{"compound": "W/o-Hf0.5Zr0.5O2/W stack in short circuit ((001)-oriented Pca2_1 film, (110)-oriented metal)", "system": "8-cation-layer monodomain film, cation-ordered, biaxially strained by -1%, sharp interfaces, bcc W electrodes strained to the film lattice, P referenced to cubic fluorite", "method": "r2SCAN+rVV10", "remark": "this method missed its lab check; includes any change in the interface's bonding", "change in electron barrier height on polarisation reversal (pointing away from the electrode minus towards it) [eV]": -0.40, "effective electrode screening length (λ_eff) [Å]": -0.029}
{"compound": "tetragonal P4mm PbTiO3(001) ferroelectric capacitor with Al(001) electrodes under short-circuit boundary conditions", "system": "16 cation planes thick, ending in TiO2 below and PbO above, fcc Al strained to fit the film, abrupt single-domain model, at the top electrode", "method": "spin-polarized r2SCAN+rVV10 on geometries relaxed without spin", "remark": "the same calculation in r2SCAN+rVV10 missed its lab check; carriers spilled into the film in r2SCAN+rVV10, so barriers and fields reflect a pinned band edge, not the interface; an electrode reconstructed; sensitive to the k-mesh; includes any change in the interface's bonding", "change in electron barrier height on polarisation reversal (pointing away from the electrode minus towards it) [eV]": -0.08}
{"compound": "short-circuited TiN(111)/wz-Al0.67Sc0.33N(0001)/TiN(111) heterostructure with each electrode terminated by its Ti plane", "system": "8 cation planes thick, ordered alloy with zigzag chains of the rarer cation, rock-salt TiN strained to fit the film, single domain, with 1/3 O added for each outermost cation at its top interface, at the top electrode", "method": "TASK on r2SCAN+rVV10 geometries", "remark": "the same calculation in r2SCAN+rVV10 missed its lab check; the electrode is strained by up to 5.6%; an interface reacted; sensitive to spin; carriers spilled into the film in r2SCAN+rVV10, so barriers and fields reflect a pinned band edge, not the interface; includes any change in the interface's bonding", "change in electron barrier height on polarisation reversal (pointing away from the electrode minus towards it) [eV]": -2.01}
{"compound": "(001)-oriented ferroelectric PbZr0.5Ti0.5O3 film (P4mm) sandwiched between short-circuited TiN(001) electrodes", "system": "16 cation planes thick, ending in (Zr,Ti)O2 below and PbO above, ordered alloy, rock-salt TiN strained to fit the film, abrupt single-domain model, at the bottom electrode", "method": "PBEsol with a finer k-mesh on r2SCAN+rVV10 geometries", "remark": "the same calculation in r2SCAN+rVV10 missed its lab check; the electrode is strained by up to 5.5%; sensitive to spin; a band edge may be pinned at the Fermi level; carriers spilled into the film in r2SCAN+rVV10, so barriers and fields reflect a pinned band edge, not the interface; electrons in the film probably pin an interface's barrier; includes any change in the interface's bonding", "change in electron barrier height on polarisation reversal (pointing away from the electrode minus towards it) [eV]": 0.47}